Relaxed structures from a DFT study of interstitial He at the Si core of the 90° Shockley partial in SiC (F-43m)

They can include metastable forms and reference structures, such as a clean host or a free molecule. Learned potentials proposed many of the starting structures, and made any amorphous part.

The defect in the dipole's cell (C288HeSi288, charge +1, net moment 1 μB), relaxed in r2SCAN:
577
Lattice="15.0888 -15.1411 0.0158 16.9147 15.1411 -0.0209 0 0 12.3218" pbc="T T T"
C 12.054 -10.415 0.011
Si 13.836 -9.778 0.01
C 8.444 -7.885 0.02
C 13.823 -7.883 0.007
Si 15.608 -7.254 0.006
Si 10.242 -7.246 0.007
C 15.645 -5.363 0.005
C 20.927 -5.38 0.005
Si 22.7 -4.785 0.022
Si 6.601 -4.703 0.017
Si 12.092 -4.719 0.004
Si 17.433 -4.734 0.003
C 22.753 -2.9 0.024
C 27.845 -2.916 0.008
C 6.527 -2.807 0.015
C 12.197 -2.824 0.005
C 17.538 -2.845 0
Si 2.873 -2.2 0.013
Si 14.037 -2.2 0.004
C 2.623 -0.309 0.027
C 14.293 -0.314 0.005
Si 0.809 0.324 0.001
Si 6.047 0.368 0.022
C 16.278 2.212 -0.002
C 27.268 2.158 0.006
Si 18.082 2.844 -0.006
Si 29.043 2.83 -0.006
Si 12.827 2.902 -0.003
C 18.153 4.734 0.001
C 23.549 4.681 0.03
C 12.865 4.764 0.004
Si 25.352 5.328 0.007
Si 14.63 5.379 0.002
Si 19.951 5.354 0.005
C 9.34 7.243 -0.003
C 14.635 7.255 0.006
C 19.966 7.253 0.003
Si 11.104 7.854 0.019
Si 16.4 7.888 0
Si 21.756 7.884 0.009
C 11.081 9.715 0.047
C 16.362 9.775 -0.003
C 21.731 9.789 -0.001
Si 12.827 10.356 0.006
Si 18.126 10.408 -0.005
C 18.03 12.299 -0.013
Si 14.469 12.907 -0.017
Si 10.932 0.504 0.117
Si 23.545 2.755 0.066
Si 24.523 -2.323 0.17
C 25.057 -0.5 0.606
Si 8.798 0.512 1.179
C 26.59 -0.493 1.316
C 13.053 -12.935 1.546
Si 14.814 -12.294 1.55
C 14.739 -10.406 1.549
C 20.031 -10.365 1.529
Si 16.505 -9.77 1.547
C 11.131 -7.888 1.55
C 16.491 -7.884 1.545
C 21.776 -7.88 1.537
Si 12.93 -7.256 1.549
Si 23.546 -7.29 1.549
Si 18.261 -7.249 1.543
C 12.967 -5.353 1.549
C 18.292 -5.369 1.543
Si 20.067 -4.752 1.545
Si 9.367 -4.669 1.514
Si 14.774 -4.731 1.547
C 20.15 -2.869 1.539
C 14.881 -2.837 1.549
C 9.409 -2.736 1.456
Si 11.334 -2.159 1.528
Si 16.699 -2.205 1.539
C 22.172 -0.382 1.489
C 16.937 -0.318 1.526
Si 18.764 0.311 1.498
Si 30.173 0.313 1.51
C 3.261 2.23 1.532
C 13.645 2.223 1.539
C 18.961 2.199 1.528
C 8.448 2.319 1.464
Si 20.796 2.804 1.534
Si 4.979 2.91 1.514
Si 15.428 2.853 1.539
Si 10.202 2.951 1.526
C 15.495 4.738 1.542
C 20.847 4.709 1.543
C 26.244 4.665 1.541
C 10.219 4.795 1.537
Si 6.695 5.407 1.506
Si 11.99 5.384 1.544
Si 17.276 5.369 1.541
C 17.29 7.26 1.541
Si 13.748 7.874 1.547
Si 19.071 7.89 1.541
C 13.713 9.75 1.549
C 19.041 9.787 1.537
Si 15.462 10.396 1.537
Si 20.82 10.428 1.538
C 15.37 12.281 1.525
Si 17.108 12.929 1.524
C 16.891 14.821 1.517
Si 11.131 -9.806 1.553
Si 7.545 -7.236 1.562
C 23.542 -5.445 1.558
C 7.55 -5.3 1.552
Si 25.291 -4.837 1.625
C 3.825 -2.814 1.558
Si 21.925 -2.272 1.553
Si 26.964 -2.329 1.555
Si 5.609 -2.15 1.573
C 5.337 -0.26 1.609
C 11.737 -0.296 1.585
Si 3.475 0.346 1.562
Si 13.499 0.336 1.554
Si 26.269 2.726 1.553
Si 22.654 5.327 1.569
C 11.988 7.244 1.556
C 22.667 7.251 1.551
C 25.263 -2.994 1.715
C 24.384 2.107 1.657
Si 23.92 0.232 1.869
C 9.096 -0.277 2.902
Si 8.598 -2.111 3.026
C 29.279 -0.336 3.01
Si 21.342 0.269 3.019
Si 27.401 0.265 2.963
Si 7.577 2.959 3.014
C 7.579 4.806 3.04
C 15.716 -12.926 3.088
Si 17.462 -12.283 3.091
C 12.051 -10.422 3.09
C 17.395 -10.401 3.086
Si 13.834 -9.782 3.088
Si 19.148 -9.757 3.08
C 8.442 -7.885 3.099
C 13.824 -7.887 3.087
C 19.132 -7.887 3.082
Si 15.608 -7.256 3.085
Si 20.895 -7.271 3.079
Si 10.237 -7.235 3.086
C 15.646 -5.366 3.085
C 20.904 -5.416 3.084
C 10.258 -5.305 3.074
Si 22.669 -4.844 3.092
Si 12.082 -4.707 3.088
Si 17.432 -4.735 3.083
Si 6.652 -4.643 3.098
C 22.676 -3.019 3.089
C 27.848 -2.902 3.102
C 12.164 -2.804 3.095
C 17.535 -2.848 3.08
C 6.647 -2.67 3.097
Si 2.866 -2.2 3.09
Si 14.026 -2.194 3.089
Si 19.327 -2.223 3.077
C 2.627 -0.307 3.086
C 14.29 -0.308 3.106
C 19.546 -0.335 3.056
Si 0.821 0.324 3.07
Si 16.106 0.326 3.082
Si 10.868 0.355 3.095
C 11.016 2.241 3.059
C 16.284 2.212 3.076
C 21.659 2.157 3.096
C 27.244 2.163 3.065
C 5.824 2.352 3.065
Si 18.089 2.842 3.072
Si 29.032 2.819 3.061
Si 12.793 2.86 3.076
C 12.847 4.737 3.083
C 18.159 4.735 3.078
C 23.546 4.681 3.13
Si 25.352 5.326 3.088
Si 9.343 5.405 3.073
Si 14.62 5.366 3.082
Si 19.957 5.358 3.083
C 14.629 7.246 3.085
C 9.338 7.254 3.081
C 19.977 7.264 3.081
Si 11.108 7.85 3.102
Si 16.396 7.883 3.081
Si 21.771 7.903 3.087
C 11.09 9.7 3.129
C 16.36 9.771 3.077
C 21.763 9.829 3.078
Si 12.826 10.359 3.094
Si 18.123 10.406 3.075
C 18.026 12.296 3.065
Si 14.464 12.917 3.056
Si 6.004 0.507 3.199
Si 23.534 2.756 3.186
Si 24.357 -2.347 3.267
C 23.844 -0.513 3.732
Si 8.118 0.526 4.247
C 22.305 -0.502 4.405
C 26.734 -0.38 4.548
C 8.439 2.33 4.545
C 13.038 -12.938 4.622
Si 14.806 -12.299 4.627
C 14.734 -10.409 4.629
C 20.03 -10.362 4.629
Si 11.149 -9.782 4.631
Si 16.502 -9.772 4.627
C 11.14 -7.873 4.626
C 16.489 -7.887 4.626
C 21.778 -7.878 4.62
Si 18.258 -7.254 4.622
Si 23.547 -7.28 4.637
Si 7.543 -7.235 4.64
Si 12.935 -7.249 4.626
C 12.971 -5.351 4.624
C 18.287 -5.376 4.624
C 23.544 -5.428 4.644
C 7.549 -5.301 4.638
Si 20.061 -4.766 4.623
Si 9.365 -4.671 4.626
Si 14.776 -4.73 4.624
C 20.136 -2.893 4.621
C 3.808 -2.83 4.626
C 14.884 -2.84 4.624
C 9.407 -2.738 4.619
Si 21.907 -2.328 4.611
Si 26.959 -2.272 4.632
Si 5.577 -2.151 4.632
Si 16.699 -2.205 4.62
C 16.935 -0.318 4.619
Si 3.419 0.34 4.641
Si 13.445 0.343 4.644
Si 18.743 0.316 4.602
Si 30.15 0.31 4.569
C 3.255 2.23 4.62
C 13.638 2.223 4.619
C 18.948 2.205 4.616
Si 15.427 2.85 4.616
Si 20.776 2.819 4.621
Si 26.339 2.806 4.638
Si 4.977 2.914 4.619
Si 10.197 2.912 4.595
C 15.494 4.736 4.621
C 20.84 4.72 4.628
C 26.28 4.711 4.623
C 10.216 4.772 4.608
Si 6.698 5.406 4.593
Si 11.986 5.376 4.625
Si 17.276 5.366 4.619
C 11.987 7.238 4.638
C 17.289 7.256 4.62
C 22.664 7.259 4.632
Si 13.748 7.869 4.627
Si 19.07 7.885 4.621
C 13.716 9.742 4.628
C 19.037 9.781 4.615
Si 15.461 10.396 4.616
Si 20.814 10.419 4.616
C 15.368 12.286 4.602
Si 17.107 12.931 4.601
C 16.888 14.824 4.582
Si 25.301 -4.825 4.684
C 25.278 -2.974 4.74
Si 11.299 -2.157 4.651
C 5.178 -0.282 4.674
C 11.581 -0.27 4.689
C 24.558 2.141 4.742
Si 22.648 5.339 4.65
Si 24.988 0.259 4.954
C 7.849 -0.266 5.945
Si 21.514 0.26 6.048
Si 8.329 -2.143 6.081
C 19.633 -0.338 6.102
C 29.362 -0.339 6.126
Si 27.567 0.264 6.082
C 21.69 2.157 6.138
C 5.874 2.26 6.143
C 11.075 2.352 6.15
Si 7.587 2.942 6.099
C 7.579 4.793 6.127
Si 9.345 5.393 6.147
C 18.026 12.297 6.145
Si 14.469 12.908 6.143
C 15.708 -12.926 6.169
Si 17.455 -12.281 6.17
C 12.054 -10.415 6.172
C 17.394 -10.396 6.167
Si 13.836 -9.778 6.171
Si 19.146 -9.74 6.162
C 8.443 -7.882 6.18
C 13.823 -7.882 6.168
C 19.137 -7.869 6.163
Si 15.608 -7.254 6.167
Si 20.906 -7.252 6.161
Si 10.241 -7.243 6.167
C 15.645 -5.363 6.166
C 20.927 -5.381 6.167
C 10.271 -5.328 6.155
Si 22.7 -4.785 6.183
Si 6.6 -4.696 6.178
Si 12.09 -4.717 6.164
Si 17.433 -4.734 6.164
C 22.753 -2.9 6.185
C 27.845 -2.916 6.168
C 6.522 -2.798 6.176
C 12.193 -2.822 6.163
C 17.538 -2.844 6.161
Si 2.866 -2.2 6.169
Si 14.035 -2.198 6.164
Si 19.338 -2.221 6.153
C 2.614 -0.31 6.184
C 14.292 -0.313 6.163
Si 0.806 0.323 6.16
Si 16.096 0.325 6.152
Si 6.045 0.37 6.173
C 16.278 2.212 6.158
C 27.268 2.158 6.167
Si 18.082 2.844 6.155
Si 23.545 2.756 6.226
Si 29.043 2.83 6.155
Si 12.831 2.906 6.158
C 18.154 4.734 6.162
C 23.549 4.682 6.19
C 12.868 4.768 6.165
Si 25.351 5.33 6.167
Si 14.632 5.381 6.163
Si 19.951 5.354 6.166
C 9.34 7.244 6.157
C 14.636 7.256 6.166
C 19.966 7.253 6.164
Si 11.105 7.855 6.18
Si 16.4 7.888 6.161
Si 21.756 7.885 6.17
C 11.081 9.716 6.208
C 16.362 9.774 6.157
C 21.73 9.789 6.16
Si 12.827 10.356 6.166
Si 18.125 10.406 6.154
Si 24.523 -2.323 6.331
Si 10.945 0.511 6.282
C 25.057 -0.5 6.767
Si 8.845 0.533 7.313
C 26.591 -0.493 7.477
C 9.405 -2.729 7.617
C 22.171 -0.382 7.65
C 8.456 2.327 7.623
C 13.053 -12.935 7.707
Si 14.813 -12.294 7.71
C 14.738 -10.406 7.71
C 20.031 -10.367 7.691
Si 11.131 -9.805 7.714
Si 16.505 -9.769 7.708
C 11.13 -7.886 7.71
C 16.491 -7.884 7.706
C 21.776 -7.881 7.698
Si 12.93 -7.255 7.71
Si 23.546 -7.291 7.71
Si 7.544 -7.234 7.723
Si 18.261 -7.25 7.704
C 12.966 -5.352 7.71
C 18.292 -5.369 7.704
C 23.542 -5.445 7.72
C 7.547 -5.299 7.714
Si 20.067 -4.752 7.706
Si 9.364 -4.666 7.673
Si 14.773 -4.73 7.707
C 20.149 -2.869 7.7
C 3.801 -2.827 7.718
C 14.879 -2.836 7.708
Si 21.925 -2.272 7.714
Si 26.965 -2.329 7.716
Si 5.566 -2.176 7.739
Si 11.336 -2.154 7.689
Si 16.698 -2.204 7.7
C 11.75 -0.295 7.748
C 16.936 -0.318 7.686
Si 3.462 0.347 7.717
Si 13.505 0.335 7.717
Si 18.763 0.312 7.659
Si 30.173 0.312 7.672
C 3.257 2.231 7.692
C 13.648 2.223 7.7
C 18.961 2.199 7.689
Si 26.269 2.727 7.713
Si 20.796 2.804 7.694
Si 4.978 2.908 7.673
Si 15.429 2.853 7.7
Si 10.209 2.957 7.685
C 15.495 4.738 7.703
C 20.846 4.709 7.704
C 26.244 4.666 7.701
C 10.222 4.8 7.698
Si 22.654 5.326 7.729
Si 6.696 5.405 7.667
Si 11.992 5.386 7.705
Si 17.276 5.368 7.702
C 11.989 7.246 7.717
C 17.289 7.258 7.702
C 22.666 7.251 7.712
Si 13.748 7.875 7.708
Si 19.069 7.886 7.702
C 13.713 9.751 7.71
C 19.035 9.782 7.698
Si 15.461 10.395 7.698
Si 20.812 10.417 7.699
C 15.37 12.281 7.685
Si 17.106 12.929 7.685
C 16.89 14.821 7.678
Si 25.291 -4.837 7.786
C 5.3 -0.262 7.764
C 24.384 2.107 7.818
C 25.263 -2.994 7.876
He 7.346 -1.043 7.906
Si 23.92 0.232 8.03
C 9.12 -0.273 9.076
Si 27.401 0.265 9.124
C 15.715 -12.926 9.25
C 17.395 -10.401 9.247
Si 13.833 -9.782 9.249
Si 19.148 -9.758 9.241
C 13.823 -7.887 9.248
C 19.132 -7.888 9.243
Si 15.608 -7.256 9.246
Si 20.895 -7.272 9.241
Si 10.236 -7.235 9.247
C 15.646 -5.365 9.245
C 20.904 -5.416 9.245
C 10.256 -5.303 9.235
Si 12.081 -4.707 9.249
Si 17.432 -4.735 9.244
C 17.535 -2.847 9.241
Si 19.327 -2.223 9.238
Si 8.624 -2.132 9.219
C 2.624 -0.309 9.249
C 19.546 -0.335 9.217
C 29.279 -0.336 9.172
Si 0.819 0.324 9.233
Si 16.108 0.326 9.244
Si 21.341 0.269 9.179
C 11.021 2.244 9.221
C 16.285 2.212 9.238
C 27.244 2.163 9.226
C 5.825 2.348 9.225
Si 18.089 2.841 9.234
Si 29.032 2.819 9.222
Si 12.796 2.862 9.236
Si 7.581 2.953 9.172
C 12.848 4.738 9.244
C 18.158 4.734 9.239
C 7.58 4.801 9.202
Si 25.352 5.326 9.249
Si 9.343 5.404 9.233
Si 14.621 5.366 9.243
Si 19.956 5.355 9.244
C 14.628 7.246 9.246
C 9.338 7.254 9.243
C 19.974 7.261 9.242
Si 16.396 7.882 9.242
Si 21.768 7.898 9.248
C 16.358 9.77 9.239
C 21.756 9.819 9.24
Si 18.121 10.404 9.236
C 18.021 12.294 9.228
Si 14.464 12.917 9.217
Si 17.461 -12.282 9.251
C 12.051 -10.422 9.25
C 8.442 -7.886 9.26
Si 22.669 -4.845 9.253
Si 6.644 -4.653 9.266
C 22.676 -3.019 9.25
C 27.848 -2.903 9.264
C 12.165 -2.804 9.257
C 6.627 -2.706 9.276
Si 2.858 -2.202 9.255
Si 14.027 -2.193 9.251
C 14.295 -0.308 9.269
Si 10.882 0.359 9.26
C 21.658 2.156 9.257
Si 23.533 2.756 9.347
C 23.546 4.68 9.291
Si 11.107 7.85 9.262
C 11.09 9.7 9.29
Si 12.826 10.359 9.255
Si 24.357 -2.347 9.428
Si 5.98 0.504 9.355
C 23.844 -0.514 9.893
Si 8.125 0.514 10.414
C 22.305 -0.502 10.565
C 26.734 -0.38 10.709
Si 30.151 0.31 10.732
C 8.436 2.319 10.709
C 16.889 14.823 10.745
C 13.039 -12.938 10.784
Si 14.807 -12.299 10.788
C 14.734 -10.409 10.79
C 20.03 -10.363 10.789
Si 11.149 -9.783 10.791
Si 16.502 -9.773 10.788
C 11.14 -7.874 10.786
C 16.488 -7.887 10.787
C 21.778 -7.879 10.781
Si 18.258 -7.254 10.783
Si 23.547 -7.281 10.798
Si 7.544 -7.239 10.802
Si 12.935 -7.25 10.787
C 12.971 -5.352 10.784
C 18.287 -5.376 10.785
C 23.544 -5.428 10.805
C 7.551 -5.309 10.801
Si 20.061 -4.766 10.783
Si 25.301 -4.825 10.845
Si 9.367 -4.678 10.792
Si 14.776 -4.73 10.785
C 20.135 -2.893 10.781
C 3.804 -2.833 10.789
C 14.885 -2.84 10.785
C 9.417 -2.745 10.802
Si 21.907 -2.328 10.772
Si 26.959 -2.272 10.793
Si 5.576 -2.167 10.796
Si 11.307 -2.16 10.817
Si 16.7 -2.205 10.782
C 5.184 -0.29 10.841
C 16.937 -0.318 10.781
Si 3.419 0.341 10.803
Si 13.45 0.343 10.807
Si 18.743 0.315 10.763
C 3.256 2.23 10.78
C 13.637 2.223 10.781
C 18.948 2.205 10.778
Si 15.427 2.85 10.778
Si 20.776 2.819 10.782
Si 26.339 2.806 10.799
Si 4.978 2.914 10.781
Si 10.196 2.909 10.755
C 15.493 4.736 10.782
C 20.839 4.719 10.789
C 26.28 4.71 10.784
C 10.215 4.769 10.769
Si 22.647 5.338 10.811
Si 6.698 5.404 10.754
Si 11.985 5.374 10.786
Si 17.276 5.365 10.78
C 11.986 7.237 10.799
C 17.288 7.255 10.781
C 22.664 7.256 10.793
Si 13.747 7.869 10.788
Si 19.069 7.884 10.782
C 13.715 9.742 10.789
C 19.035 9.779 10.776
Si 15.461 10.396 10.777
Si 20.812 10.416 10.778
C 15.368 12.286 10.764
Si 17.107 12.93 10.765
C 25.278 -2.974 10.901
C 11.588 -0.272 10.855
C 24.558 2.141 10.903
Si 24.988 0.259 11.115
C 7.83 -0.288 12.136
Si 21.514 0.259 12.209
Si 27.566 0.263 12.243
C 15.71 -12.926 12.33
Si 17.457 -12.282 12.332
C 17.395 -10.397 12.328
Si 19.146 -9.74 12.322
C 19.137 -7.869 12.324
Si 20.906 -7.252 12.322
C 10.274 -5.333 12.318
Si 8.323 -2.15 12.268
Si 19.338 -2.221 12.314
C 19.634 -0.338 12.263
C 29.361 -0.339 12.287
Si 16.097 0.325 12.314
C 21.69 2.157 12.299
C 5.874 2.257 12.305
C 11.066 2.344 12.312
Si 7.585 2.94 12.262
C 7.578 4.791 12.288
Si 9.344 5.391 12.308
